At the DFT-r2SCAN level, InYCu$_{4}$ [No. 216] shows a formation energy of -0.31 eV/atom.
According to DFT-r2SCAN, Ti$_{6}$IrSb [No. 200] has a formation energy of -0.52 eV/atom.
At the DFT-PBEsol level, LaAlSi [No. 187] shows a formation energy of -0.69 eV/atom.
According to DFT-r2SCAN, Zr$_{2}$AuZn [No. 47] has a formation energy of -0.41 eV/atom.
According to BLYP, Zr2PdN [R3m] has a formation energy of -1.08 eV/atom.
According to DFT-HSE06, Nb$_{5}$Al [No. 65] (remark: doubtful: it includes the strain energy of another functional's geometry) has a formation energy of -0.15 eV/atom.
According to r²SCAN+rVV10, SnVAsO$_{6}$ [No. 149] (remark: not the ground state) has a formation energy of -1.90 eV/atom.
According to DFT-r2SCAN, W$_{2}$Mo$_{2}$Si$_{7}$Ge [No. 107] has a formation energy of -0.33 eV/atom.
At the SCAN+rVV10 level, Hf$_{2}$CN$_{4}$ [No. 164] shows a formation energy of -1.40 eV/atom.
At the DFT-r2SCAN level, MgCd$_{2}$Se$_{3}$ [No. 36] shows a formation energy of -1.00 eV/atom.
According to GAM, ScCoH6 [R-3m] has a formation energy of 0.15 eV/atom.
At the DFT (LDA) level, ZrScRh10 [C2/m] (remark: doubtful: it includes the strain energy of another functional's geometry) shows a formation energy of -0.39 eV/atom.
According to DFT-HSE06, MoNbPd$_{4}$ [No. 47] (remark: doubtful: it includes the strain energy of another functional's geometry) has a formation energy of -0.33 eV/atom.
At the mBEEF level, Sc$_{2}$As [No. 129] shows a formation energy of -1.04 eV/atom.
At the DFT (LDA) level, Ba$_{4}$O$_{3}$ [No. 215] shows a formation energy of -2.31 eV/atom.
According to MS1, Ga$_{2}$SnSi$_{3}$O$_{11}$ [No. 1] (remark: doubtful: it includes the strain energy of another functional's geometry) has a formation energy of -2.27 eV/atom.
At the DFT (LDA) level, La3Au3SbAs2H3 [R3] shows a formation energy of -0.86 eV/atom.
At the WC level, Sr$_{4}$Se$_{3}$S [No. 221] shows a formation energy of -2.28 eV/atom.
At the OFR2 level, Sn$_{5}$Ge$_{2}$Si$_{3}$ [No. 160] shows a formation energy of 0.17 eV/atom.
According to DFT-r2SCAN, BaMgTe$_{2}$ [No. 63] has a formation energy of -1.54 eV/atom.
According to r²SCAN+SOC, Ba$_{3}$SrPb$_{2}$S$_{8}$ [No. 5] has a formation energy of -1.50 eV/atom.
According to r²SCAN+rVV10, Pb$_{5}$S$_{4}$Te [No. 166] has a formation energy of -0.67 eV/atom.
At the DFT-PBEsol level, Cs$_{2}$PbF$_{2}$Cl$_{2}$ [No. 139] shows a formation energy of -2.16 eV/atom.
At the DFT (LDA) level, Y$_{5}$SbP$_{4}$ [No. 71] (remark: doubtful: it includes the strain energy of another functional's geometry) shows a formation energy of -1.58 eV/atom.
At the DFT-r2SCAN level, Na$_{2}$Mg$_{2}$AsBi [No. 99] shows a formation energy of -0.64 eV/atom.
According to PET-OMat-S (machine-learned potential), AlNiP [P4/nmm] has a formation energy of -0.43 eV/atom.
According to DFT-HSE06, Nb$_{3}$Rh [No. 225] has a formation energy of -0.29 eV/atom.
At the PET-MAD-S 1.6 (machine-learned potential) level, Ge$_{4}$SSe$_{2}$Te [No. 160] shows a formation energy of -0.12 eV/atom.
According to vdW-DF3-opt2, Ga$_{2}$Al$_{2}$Te$_{3}$Se$_{3}$ [No. 8] has a formation energy of -0.50 eV/atom.
According to PBEsol+D3(BJ), NaCaCdAs [F-43m] has a formation energy of -0.51 eV/atom.
According to revTPSS, Rh$_{2}$Cu$_{3}$Al$_{3}$ [No. 189] has a formation energy of -0.44 eV/atom.
At the BEEF-vdW level, Sr2TlTaO6 [Fm-3m] shows a formation energy of -2.42 eV/atom.